Relaxed structures from a DFT study of these cases, among others:
- HfCl4 adsorbed on a full inhibitor layer of butylphosphonic acid (bound by BuPO3H2 → PC4H10O3* + H*; 2.8 per nm²) on wurtzite CoO(0001) with 5.7 bridging OH per nm² (a model of cobalt's native oxide)
- the reaction HfCl4 → HfCl3* + Cl* at a full inhibitor layer of butylphosphonic acid (bound by BuPO3H2 → PC4H10O3* + H*; 2.8 per nm²) on wurtzite CoO(0001) with 5.7 bridging OH per nm² (a model of cobalt's native oxide)
- the reaction [C4H9O3P]H* + HfCl4 → [C4H9O3P]HfCl3* + HCl at a full inhibitor layer of butylphosphonic acid (bound by BuPO3H2 → PC4H10O3* + H*; 2.8 per nm²) on wurtzite CoO(0001) with 5.7 bridging OH per nm² (a model of cobalt's native oxide)
- the reaction HfCl4 → HfCl4* (between the inhibitors) at a full inhibitor layer of butylphosphonic acid (bound by BuPO3H2 → PC4H10O3* + H*; 2.8 per nm²) on wurtzite CoO(0001) with 5.7 bridging OH per nm² (a model of cobalt's native oxide)
- the reaction O-H* + HfCl4 → O-HfCl3* + HCl at a full inhibitor layer of butylphosphonic acid (bound by BuPO3H2 → PC4H10O3* + H*; 2.8 per nm²) on wurtzite CoO(0001) with 5.7 bridging OH per nm² (a model of cobalt's native oxide)
- HfCl4 adsorbed on a full inhibitor layer of butylphosphonic acid (bound by BuPO3H2 → PC4H10O3* + H*; 2.8 per nm²), less one molecule per cell, on wurtzite CoO(0001) with 5.7 bridging OH per nm² (a model of cobalt's native oxide)
- the reaction [C4H9O3P]* + HfCl4 → Cl* + [C4H9O3P]HfCl3* at a full inhibitor layer of butylphosphonic acid (bound by BuPO3H2 → PC4H10O3* + H*; 2.8 per nm²), less one molecule per cell, on wurtzite CoO(0001) with 5.7 bridging OH per nm² (a model of cobalt's native oxide)
- the reaction O-H* + HfCl4 → O-HfCl3* + HCl at a full inhibitor layer of butylphosphonic acid (bound by BuPO3H2 → PC4H10O3* + H*; 2.8 per nm²), less one molecule per cell, on wurtzite CoO(0001) with 5.7 bridging OH per nm² (a model of cobalt's native oxide)

They can include metastable forms and reference structures, such as a clean host or a free molecule. Learned potentials proposed many of the starting structures, and made any amorphous part.

A slab (C16Co48H60O68P4), relaxed in r2SCAN+rVV10 with the first 40 atoms held:
196
Lattice="12.7368 0 0 -6.3684 11.0304 0 0 0 30" pbc="T T F"
H 1.754 0.906 6
H 8.122 0.905 6.001
H 0.161 3.662 6
H 6.529 3.664 6.001
H -1.429 6.42 6.001
H 4.937 6.42 6
H -3.023 9.176 6.001
H 3.343 9.177 6.001
O 1.616 0.841 6.953
O 7.983 0.842 6.953
O 4.662 0.851 7.036
O 11.029 0.853 7.035
O 0.023 3.599 6.952
O 3.07 3.609 7.035
O 6.391 3.6 6.953
O 9.437 3.61 7.036
O -1.568 6.356 6.953
O 1.477 6.366 7.035
O 4.799 6.357 6.953
O 7.845 6.368 7.035
O -3.161 9.113 6.953
O -0.115 9.124 7.035
O 3.206 9.114 6.953
O 6.253 9.125 7.036
Co -0.131 1.685 7.573
Co 6.237 1.686 7.574
Co -1.722 4.443 7.574
Co 4.645 4.444 7.575
Co -3.314 7.199 7.574
Co 3.053 7.201 7.575
Co -4.906 9.958 7.574
Co 1.461 9.959 7.574
Co 3.227 1.888 7.74
Co 9.595 1.89 7.74
Co 1.635 4.645 7.739
Co 8.002 4.647 7.74
Co 0.044 7.403 7.741
Co 6.411 7.405 7.74
Co -1.549 10.16 7.74
Co 4.818 10.162 7.739
O 6.368 1.832 9.53
O -0.027 1.859 9.521
O -1.629 4.596 9.531
O 4.736 4.599 9.544
O -3.221 7.348 9.526
O 3.125 7.347 9.544
O -4.799 10.108 9.534
O 1.539 10.097 9.563
O 9.493 1.82 9.675
O 3.145 1.856 9.67
O 1.516 4.582 9.677
O 7.923 4.552 9.678
O -0.067 7.329 9.675
O 6.282 7.335 9.669
O -1.63 10.064 9.681
O 4.687 10.063 9.669
Co 1.527 0.915 10.205
Co 4.767 0.917 10.198
Co 11.133 0.914 10.202
Co 6.294 3.651 10.24
Co 7.923 6.433 10.207
Co 6.336 9.204 10.229
Co 7.903 0.883 10.284
Co -0.092 3.669 10.307
Co 3.136 3.718 10.293
Co 9.563 3.68 10.307
Co -1.667 6.401 10.285
Co 1.542 6.436 10.317
Co 4.673 6.413 10.269
Co 3.084 9.145 10.295
Co -3.25 9.152 10.255
Co -0.023 9.158 10.337
O 4.744 0.93 12.132
O 11.144 0.873 12.131
O 7.834 6.428 12.143
O 1.617 0.878 12.154
O -0.088 3.598 12.234
O 6.314 3.614 12.204
O 3.103 3.742 12.247
O -1.705 6.388 12.21
O 4.705 6.406 12.244
O 1.521 6.478 12.23
O -3.218 9.109 12.23
O 6.316 9.213 12.182
O 7.978 0.897 12.269
O 9.547 3.676 12.252
O 3.136 9.132 12.281
O -0.056 9.157 12.295
Co 7.922 4.583 12.746
Co 0.019 1.793 12.79
Co 6.358 1.794 12.841
Co 9.603 1.838 12.836
Co 3.156 1.877 12.77
Co -3.28 7.268 12.838
Co 6.283 7.382 12.796
Co -4.801 10.079 12.781
Co -1.657 10.133 12.794
Co 4.727 10.096 12.838
Co 4.741 4.566 12.868
Co 3.106 7.291 12.924
Co 1.547 10.077 12.891
Co 1.481 4.603 13.019
Co -0.122 7.314 13.073
Co -1.632 4.598 13.15
O -0.027 5.522 14.029
O 0.013 1.291 14.713
O 10.242 1.75 14.707
O 3.438 1.876 14.749
O 7.843 4.812 14.713
O 6.585 7.749 14.73
O -1.928 10.597 14.746
O 5.971 1.604 14.767
O 5.217 4.603 14.833
O -3.532 6.973 14.816
O -4.615 10.259 14.781
O 4.745 10.398 14.821
H 6.202 4.537 14.916
O 2.856 6.908 14.865
O -0.955 8.006 14.909
O 1.428 10.082 14.903
H -3.656 10.405 14.944
H 1.27 0.066 14.976
O 2.149 4.222 14.987
O -2.386 4.728 15.041
H -0.076 5.46 14.986
H 7.525 7.6 14.968
H 2.806 3.497 15.066
H 2.587 5.081 15.132
H -1.848 7.621 15.054
H -1.055 8.966 15.054
P 11.37 0.847 15.227
P 4.626 1.032 15.234
P 9.083 5.498 15.333
H 5.005 5.396 15.391
H 5.995 7.361 15.433
H 2.033 9.479 15.375
H 1.548 10.955 15.395
H 8.887 1.654 15.767
H 4.081 9.439 15.755
H 7.337 1.677 15.864
P 3.484 7.306 16.206
O 8.132 1.275 16.268
O 4.874 6.74 16.386
O 3.461 8.879 16.355
H -1.71 3.097 16.858
C 4.616 0.975 17.032
C 11.378 0.976 17.013
C 8.777 5.635 17.103
H -0.044 2.676 17.181
H 0.037 10.799 17.164
H 7.183 4.2 17.253
H 2.082 5.743 17.314
H 8.119 6.499 17.253
H -1.456 9.886 17.262
H 12.127 0.278 17.397
H 10.399 0.643 17.379
H 3.571 0.943 17.357
H 5.034 1.922 17.392
C -1.078 2.422 17.443
H 1.468 7.385 17.401
H 8.765 3.508 17.516
C 2.373 6.78 17.515
H -3.003 5.876 17.579
C -0.971 10.812 17.589
C 8.152 4.39 17.727
H 4.688 5.668 18.569
C -1.311 2.661 18.932
C 2.966 6.908 18.924
H 3.513 7.853 19.011
H -1.178 3.729 19.136
C -0.863 10.815 19.107
H 10.381 2.431 19.172
C 7.958 4.524 19.232
H 3.313 4.813 19.243
H 0.966 9.658 19.212
C 3.883 5.747 19.304
H -0.503 8.686 19.314
H 5.97 0.72 19.434
H 6.256 3.201 19.41
H 7.374 5.427 19.445
H -1.866 10.797 19.547
H 0.659 2.048 19.598
H 7.812 2.392 19.583
H 2.145 6.969 19.647
C -0.049 9.633 19.617
H 12.176 0.779 19.716
H 8.934 4.667 19.711
C -0.39 1.85 19.834
C 7.263 3.307 19.823
C 4.467 5.907 20.7
H 0.023 9.637 20.706
H 5.06 6.821 20.773
H -0.55 2.091 20.887
H 7.174 3.373 20.908
H 5.115 5.069 20.961
H 3.68 5.965 21.456

A slab (C16Cl4Co48H60HfO68P4), relaxed in r2SCAN+rVV10 with the first 40 atoms held:
201
Lattice="12.7368 0 0 -6.3684 11.0304 0 0 0 27.5" pbc="T T F"
H 1.754 0.906 6
H 8.122 0.905 6.001
H 0.161 3.662 6
H 6.529 3.664 6.001
H -1.429 6.42 6.001
H 4.937 6.42 6
H -3.023 9.176 6.001
H 3.343 9.177 6.001
O 1.616 0.841 6.953
O 7.983 0.842 6.953
O 4.662 0.851 7.036
O 11.029 0.853 7.035
O 0.023 3.599 6.952
O 3.07 3.609 7.035
O 6.391 3.6 6.953
O 9.437 3.61 7.036
O -1.568 6.356 6.953
O 1.477 6.366 7.035
O 4.799 6.357 6.953
O 7.845 6.368 7.035
O -3.161 9.113 6.953
O -0.115 9.124 7.035
O 3.206 9.114 6.953
O 6.253 9.125 7.036
Co -0.131 1.685 7.573
Co 6.237 1.686 7.574
Co -1.722 4.443 7.574
Co 4.645 4.444 7.574
Co -3.314 7.199 7.574
Co 3.053 7.201 7.574
Co -4.906 9.958 7.574
Co 1.461 9.959 7.574
Co 3.227 1.888 7.74
Co 9.595 1.89 7.74
Co 1.635 4.645 7.739
Co 8.002 4.647 7.74
Co 0.044 7.403 7.741
Co 6.411 7.405 7.739
Co -1.549 10.16 7.74
Co 4.818 10.162 7.739
O -0.059 1.795 9.539
O 6.278 1.817 9.541
O -1.65 4.599 9.524
O 4.724 4.594 9.535
O -3.162 7.367 9.525
O 3.146 7.376 9.531
O -4.761 10.124 9.546
O 1.576 10.086 9.552
O 3.08 1.825 9.684
O 9.45 1.824 9.678
O 1.491 4.578 9.659
O 7.907 4.556 9.67
O -0.061 7.333 9.668
O 6.312 7.346 9.666
O -1.572 10.104 9.699
O 4.727 10.082 9.673
Co 7.843 0.878 10.245
Co -0.116 3.634 10.241
Co 6.284 3.643 10.225
Co 4.688 6.422 10.225
Co 7.968 6.445 10.161
Co -3.197 9.179 10.245
Co 6.371 9.218 10.234
Co 1.488 0.897 10.325
Co 4.692 0.931 10.308
Co 11.079 0.914 10.26
Co 3.113 3.696 10.253
Co 9.542 3.687 10.307
Co -1.631 6.389 10.308
Co 1.563 6.446 10.26
Co 0.022 9.156 10.346
Co 3.132 9.167 10.314
O 7.969 6.473 12.093
O 7.766 0.84 12.216
O 10.909 0.879 12.199
O -0.086 3.534 12.152
O 6.352 3.612 12.188
O 9.543 3.715 12.249
O 3.104 3.775 12.195
O -1.557 6.307 12.241
O 4.773 6.43 12.183
O 1.606 6.451 12.172
O -3.093 9.128 12.221
O 6.403 9.247 12.18
O 1.456 0.867 12.317
O 4.519 0.948 12.267
O 0.047 9.07 12.292
O 3.258 9.157 12.288
Co 9.347 1.867 12.746
Co 4.771 4.592 12.739
Co 6.393 7.368 12.706
Co 6.192 1.792 12.842
Co 1.443 4.601 12.829
Co 7.91 4.643 12.767
Co -3.12 7.259 12.789
Co -4.693 10.047 12.817
Co -1.531 10.117 12.803
Co -0.206 1.78 12.866
Co 2.971 1.961 12.927
Co 3.182 7.308 12.897
Co 1.611 10.026 12.886
Co 4.835 10.132 12.935
Co 0.02 7.201 13.107
Co -1.573 4.521 13.187
O 0.125 5.298 14.1
O 6.208 7.739 14.617
O -0.799 10.403 14.625
O -0.936 1.894 14.712
O 8.857 2.198 14.737
O 2.541 2.792 14.676
H 3.161 3.547 14.749
O 4.797 4.404 14.725
O 7.772 5.119 14.668
O 5.986 1.852 14.84
O -3.191 6.986 14.772
O 2.75 7.068 14.78
O -4.461 9.453 14.782
O 2.195 10.457 14.768
H 7.92 2.386 14.937
O 5.38 10.407 14.85
H 8.824 0.342 14.98
H 9.395 3.005 14.994
O -2.555 4.536 15.01
O -0.588 7.812 14.964
H 6.841 8.39 14.967
H -0.662 8.795 15.019
H 5.333 3.671 15.083
H 0.198 5.176 15.054
H -1.489 7.448 15.111
H -3.771 8.82 15.055
P 9.091 5.584 15.301
H 5.808 7.153 15.332
H 2.726 9.845 15.33
H 4.819 5.177 15.376
H -4.557 10.232 15.382
P 5.389 0.601 15.534
P 12.201 0.686 15.545
O 1.02 0.661 15.703
H 4.571 9.236 15.733
O 3.886 0.739 15.833
P 3.476 7.284 16.105
O 4.763 6.488 16.233
O 3.8 8.856 16.239
Hf 2.419 1.945 16.612
H 7.293 0.262 16.905
H 9.485 0.231 17.031
H 9.866 1.955 17.016
C 6.219 0.337 17.094
Cl 0.677 3.647 17.078
C 8.827 5.799 17.063
C 11.584 0.689 17.231
H 8.301 6.754 17.18
H 1.434 7.558 17.205
H -0.504 9.238 17.217
H 7.052 4.589 17.26
C 10.116 1 17.485
H -2.926 5.92 17.532
H 2.103 5.954 17.458
C 2.353 7.02 17.464
Cl 4.115 3.381 17.55
H 8.542 3.731 17.641
H 5.482 10.736 17.639
H 6.049 1.242 17.689
H -0.53 1.411 17.759
C 8.026 4.693 17.75
C -0.669 10.131 17.831
H -1.75 10.225 17.976
Cl 2.171 0.616 18.608
H 4.811 6.477 18.728
C 2.886 7.449 18.839
H 3.26 8.479 18.783
C 9.796 1.079 18.978
H 1.084 9.816 19.039
H 8.712 1.182 19.089
H 10.294 3.183 19.173
H 0.7 4.315 19.163
C 7.823 4.997 19.232
C 0.003 9.93 19.184
H 7.305 5.959 19.321
H -0.43 7.806 19.331
C 3.961 6.535 19.415
H 10.061 0.13 19.458
H 3.558 5.521 19.486
H 2.037 7.463 19.529
H 6.021 3.834 19.553
H -1.16 2.112 19.721
C 10.493 2.237 19.685
H 8.802 5.129 19.708
H -0.136 10.833 19.789
H 7.516 2.947 19.866
C -0.561 8.721 19.915
C 7.031 3.922 19.959
H -1.629 8.847 20.103
Cl 0.595 4.875 20.335
H 10.145 2.336 20.714
H 4.86 8.005 20.737
C 4.425 7.004 20.786
H -0.069 8.565 20.877
H 6.948 4.145 21.024
H 5.18 6.334 21.2
H 3.591 7.037 21.491

A slab (C16Cl3Co48H59HfO68P4), relaxed in r2SCAN+rVV10 with the first 40 atoms held:
199
Lattice="12.7368 0 0 -6.3684 11.0304 0 0 0 27.5" pbc="T T F"
H 1.754 0.906 6
H 8.122 0.905 6.001
H 0.161 3.662 6
H 6.529 3.664 6.001
H -1.429 6.42 6.001
H 4.937 6.42 6
H -3.023 9.176 6.001
H 3.343 9.177 6.001
O 1.616 0.841 6.953
O 7.983 0.842 6.953
O 4.662 0.851 7.036
O 11.029 0.853 7.035
O 0.023 3.599 6.952
O 3.07 3.609 7.035
O 6.391 3.6 6.953
O 9.437 3.61 7.036
O -1.568 6.356 6.953
O 1.477 6.366 7.035
O 4.799 6.357 6.953
O 7.845 6.368 7.035
O -3.161 9.113 6.953
O -0.115 9.124 7.035
O 3.206 9.114 6.953
O 6.253 9.125 7.036
Co -0.131 1.685 7.573
Co 6.237 1.686 7.574
Co -1.722 4.443 7.574
Co 4.645 4.444 7.574
Co -3.314 7.199 7.574
Co 3.053 7.201 7.574
Co -4.906 9.958 7.574
Co 1.461 9.959 7.574
Co 3.227 1.888 7.74
Co 9.595 1.89 7.74
Co 1.635 4.645 7.739
Co 8.002 4.647 7.74
Co 0.044 7.403 7.741
Co 6.411 7.405 7.739
Co -1.549 10.16 7.74
Co 4.818 10.162 7.739
O -0.06 1.797 9.537
O 6.278 1.816 9.541
O -1.653 4.598 9.524
O 4.727 4.596 9.535
O -3.163 7.364 9.525
O 3.149 7.373 9.533
O -4.761 10.126 9.546
O 1.576 10.083 9.552
O 3.08 1.829 9.683
O 9.446 1.825 9.677
O 1.493 4.58 9.658
O 7.908 4.557 9.67
O -0.064 7.33 9.667
O 6.314 7.348 9.666
O -1.575 10.104 9.698
O 4.726 10.082 9.672
Co 7.841 0.876 10.245
Co -0.116 3.638 10.239
Co 6.286 3.642 10.224
Co 4.694 6.422 10.229
Co 7.968 6.444 10.168
Co -3.199 9.175 10.246
Co 6.371 9.218 10.233
Co 1.488 0.901 10.321
Co 4.69 0.932 10.307
Co 11.077 0.916 10.255
Co 3.115 3.699 10.254
Co 9.541 3.686 10.312
Co -1.634 6.387 10.313
Co 1.562 6.446 10.26
Co 0.019 9.153 10.343
Co 3.132 9.165 10.313
O -0.081 3.541 12.147
O 7.968 6.471 12.099
O 7.763 0.83 12.216
O 10.908 0.881 12.194
O 6.357 3.604 12.187
O 3.109 3.781 12.196
O -1.563 6.298 12.245
O 4.785 6.431 12.188
O 1.604 6.455 12.172
O -3.098 9.121 12.222
O 6.403 9.252 12.18
O 1.457 0.877 12.311
O 4.513 0.949 12.265
O 9.543 3.708 12.252
O 0.041 9.064 12.289
O 3.26 9.155 12.288
Co 9.342 1.86 12.748
Co 4.78 4.59 12.738
Co 6.398 7.377 12.718
Co 6.19 1.785 12.841
Co 1.449 4.607 12.832
Co 7.911 4.64 12.771
Co -3.122 7.255 12.808
Co -4.691 10.057 12.804
Co -1.535 10.116 12.792
Co -0.208 1.785 12.853
Co 2.971 1.97 12.931
Co 3.188 7.305 12.888
Co 1.607 10.014 12.88
Co 4.835 10.138 12.932
Co 0.013 7.193 13.105
Co -1.571 4.508 13.195
O 0.127 5.289 14.106
O 6.276 7.759 14.635
O -0.835 10.388 14.624
O -0.956 1.926 14.695
O 8.852 2.173 14.74
O 2.542 2.807 14.679
H 3.165 3.559 14.749
O 4.814 4.39 14.721
O 7.775 5.106 14.675
O 5.981 1.834 14.839
O -3.169 6.954 14.776
O 2.785 7.021 14.773
O -4.458 9.534 14.79
O 2.168 10.429 14.775
O 5.363 10.438 14.848
H 7.913 2.36 14.939
H 8.804 0.314 14.979
H 9.39 2.982 14.995
O -2.558 4.497 15.015
O -0.576 7.807 14.968
H 6.962 8.36 14.978
H -0.663 8.789 15.017
H 5.342 3.649 15.075
H 0.208 5.155 15.059
H -1.471 7.43 15.119
H -3.652 9.09 15.091
P 9.101 5.561 15.302
H 5.882 7.163 15.341
H 2.72 9.82 15.317
H -4.652 10.353 15.33
H 4.858 5.165 15.368
P 5.36 0.592 15.53
P 12.175 0.722 15.536
O 0.995 0.699 15.7
H 4.59 9.227 15.72
O 3.86 0.746 15.819
P 3.515 7.259 16.089
O 4.811 6.481 16.222
O 3.818 8.836 16.215
Hf 2.402 1.982 16.623
H 7.263 0.244 16.902
H 9.501 0.151 17.023
C 6.189 0.312 17.09
H 9.771 1.894 17.055
Cl 0.722 3.67 17.141
C 8.847 5.777 17.067
C 11.568 0.733 17.224
H 8.34 6.741 17.189
H 1.469 7.509 17.188
H -0.505 9.207 17.191
H 7.05 4.605 17.289
C 10.085 0.945 17.495
H -2.9 5.88 17.526
H 2.163 5.918 17.456
C 2.397 6.988 17.452
Cl 4.159 3.358 17.553
H 8.528 3.71 17.628
H 6.012 1.208 17.696
H -0.59 1.512 17.722
H 5.541 10.813 17.652
C 8.036 4.682 17.759
C -0.694 10.093 17.808
H -1.778 10.172 17.936
Cl 2.173 0.578 18.579
H 4.865 6.513 18.692
C 2.922 7.443 18.82
H 3.266 8.482 18.753
C 9.772 0.955 18.992
H 1.044 9.812 19.045
H 8.687 1.043 19.112
C 7.872 4.972 19.248
C -0.043 9.891 19.169
H 10.272 3.047 19.272
H -0.409 7.757 19.269
H 7.385 5.947 19.364
C 4.032 6.57 19.398
H 3.681 11.018 19.426
H 3.659 5.547 19.505
H 2.078 7.445 19.517
H 6.051 3.84 19.573
C 10.464 2.082 19.749
H 8.863 5.069 19.706
H 11.546 1.945 19.787
H -0.221 10.778 19.788
H 7.53 2.924 19.868
C -0.581 8.653 19.871
C 7.064 3.907 19.974
H -1.658 8.74 20.035
H 4.926 8.105 20.646
C 4.52 7.094 20.741
H 10.105 2.14 20.778
H -0.106 8.501 20.841
H 6.991 4.122 21.042
H 5.305 6.458 21.154
H 3.706 7.133 21.47

A slab (C16Cl4Co48H60HfO68P4), relaxed in r2SCAN+rVV10 with the first 40 atoms held:
201
Lattice="12.7368 0 0 -6.3684 11.0304 0 0 0 27.5" pbc="T T F"
H 1.754 0.906 6
H 8.122 0.905 6.001
H 0.161 3.662 6
H 6.529 3.664 6.001
H -1.429 6.42 6.001
H 4.937 6.42 6
H -3.023 9.176 6.001
H 3.343 9.177 6.001
O 1.616 0.841 6.953
O 7.983 0.842 6.953
O 4.662 0.851 7.036
O 11.029 0.853 7.035
O 0.023 3.599 6.952
O 3.07 3.609 7.035
O 6.391 3.6 6.953
O 9.437 3.61 7.036
O -1.568 6.356 6.953
O 1.477 6.366 7.035
O 4.799 6.357 6.953
O 7.845 6.368 7.035
O -3.161 9.113 6.953
O -0.115 9.124 7.035
O 3.206 9.114 6.953
O 6.253 9.125 7.036
Co -0.131 1.685 7.573
Co 6.237 1.686 7.574
Co -1.722 4.443 7.574
Co 4.645 4.444 7.574
Co -3.314 7.199 7.574
Co 3.053 7.201 7.574
Co -4.906 9.958 7.574
Co 1.461 9.959 7.574
Co 3.227 1.888 7.74
Co 9.595 1.89 7.74
Co 1.635 4.645 7.739
Co 8.002 4.647 7.74
Co 0.044 7.403 7.741
Co 6.411 7.405 7.739
Co -1.549 10.16 7.74
Co 4.818 10.162 7.739
O -0.037 1.868 9.513
O 6.35 1.863 9.528
O -1.654 4.614 9.53
O 4.74 4.588 9.548
O -3.269 7.323 9.546
O 3.131 7.33 9.548
O -4.806 10.116 9.527
O 1.545 10.116 9.548
O 3.123 1.844 9.667
O 9.465 1.843 9.67
O 1.526 4.603 9.669
O 7.939 4.584 9.691
O -0.037 7.318 9.68
O 6.342 7.303 9.688
O -1.622 10.059 9.673
O 4.71 10.061 9.665
Co 1.506 0.915 10.212
Co 4.759 0.92 10.179
Co 11.108 0.929 10.161
Co -3.254 9.146 10.218
Co 3.089 9.147 10.247
Co 6.35 9.176 10.225
Co 7.879 0.901 10.282
Co -0.093 3.694 10.256
Co 3.129 3.709 10.282
Co 6.324 3.676 10.262
Co 9.549 3.69 10.342
Co -1.674 6.428 10.26
Co 4.701 6.415 10.254
Co -0.007 9.16 10.315
Co 1.558 6.43 10.369
Co 7.935 6.403 10.395
O 4.724 0.924 12.108
O 11.074 0.89 12.086
O 1.535 0.892 12.169
O -0.09 3.652 12.171
O 3.055 3.694 12.231
O 6.393 3.67 12.229
O 4.751 6.401 12.227
O -1.681 6.468 12.19
O -3.208 9.147 12.178
O 3.14 9.13 12.22
O 6.328 9.187 12.177
O 7.903 0.888 12.252
O 9.571 3.633 12.284
O 1.571 6.428 12.305
O -0.025 9.135 12.265
O 7.856 6.368 12.368
Co -0.067 1.832 12.718
Co 4.742 4.517 12.718
Co -4.798 10.08 12.746
Co 3.133 1.84 12.764
Co 6.307 1.824 12.836
Co -1.626 10.118 12.771
Co 4.718 10.112 12.761
Co 9.54 1.792 12.863
Co -3.239 7.334 12.908
Co 3.153 7.318 12.919
Co 6.294 7.379 12.868
Co 1.565 10.059 12.866
Co -1.634 4.63 13.021
Co -0.084 7.302 13.047
Co 7.983 4.508 13.11
Co 1.464 4.577 13.088
O -0.132 5.474 14.095
O 9.545 5.255 14.422
O 3.251 1.463 14.742
O -0.388 1.757 14.662
O 7.834 3.27 14.746
O 4.361 4.619 14.68
O -4.505 10.192 14.745
O 5.031 10.421 14.689
O -1.585 10.497 14.723
O 9.852 1.385 14.828
O 5.754 1.81 14.75
O 1.669 10.384 14.831
H 2.229 0.066 14.91
O 1.585 3.547 14.895
H 4.048 5.539 14.882
O 3.392 7.07 14.86
O -3.206 7.679 14.943
O 6.304 8.023 14.853
H 8.607 0.147 14.965
H 7.049 2.754 15.048
H 0.807 2.955 15.013
H 2.361 2.964 15.03
H -0.01 5.455 15.047
O -0.43 8.108 14.973
H 5.815 8.885 14.955
H -0.374 9.082 15.035
H -3.815 9.569 15.048
H 8.634 2.847 15.102
H -1.389 7.964 15.123
H 7.206 8.256 15.129
P 11.256 0.832 15.23
P 4.617 0.903 15.244
H 4.94 4.339 15.421
P -3.424 6.267 15.547
H 2.048 9.704 15.473
O 7.888 6.138 16.127
P 3.205 7.43 16.342
H -1.269 6.18 16.512
H 10.077 3.831 16.635
H 2.345 5.23 16.608
O 2.68 8.824 16.578
H 1.116 6.485 16.741
C -2.271 5.955 16.886
C 11.418 0.815 17.013
C 4.557 0.889 17.029
O 4.594 7.254 17.045
H 0.805 0.435 17.076
C 2.124 6.199 17.068
H -1.898 9.197 17.133
H 0.072 10.817 17.063
H 0.385 2.139 17.186
H 3.533 0.617 17.308
H 4.699 1.925 17.344
Cl 5.781 4.289 17.307
H 10.693 1.521 17.423
C -2.372 4.519 17.439
Hf 6.419 6.682 17.446
H 4.74 10.855 17.357
C 0.09 1.137 17.518
Cl 7.54 8.812 17.637
H -2.475 6.692 17.67
C -0.808 10.967 17.7
H -1.381 4.193 17.771
H 0.335 8.399 17.919
C -1.444 9.622 18.037
H 2.758 9.51 18.052
H 8.672 2.398 18.235
H 8.432 4.869 18.299
H 5.935 0.397 18.618
H 1.182 4.192 18.581
C 9.379 4.415 18.597
C 2.186 6.092 18.591
C -0.448 8.646 18.641
H -2.274 9.79 18.732
H 0.126 5.562 18.876
H 3.175 5.726 18.884
C 0.174 1.06 19.039
C 9.095 2.994 19.05
H -0.932 7.719 18.956
C 1.112 5.146 19.118
H 2.069 7.078 19.052
H 2.2 0.335 19.228
H 2.082 2.098 19.173
Cl 2.846 10.097 19.249
H 12.484 0.11 19.375
H 9.997 2.487 19.4
H 9.75 5.016 19.435
C 1.601 1.19 19.55
H -0.454 1.848 19.471
H 0.044 9.077 19.514
Cl 6.505 6.438 19.774
H 8.372 2.984 19.867
H 1.635 1.226 20.639
C 1.217 4.907 20.616
H 2.184 4.469 20.873
H 0.439 4.227 20.968
H 1.12 5.844 21.169
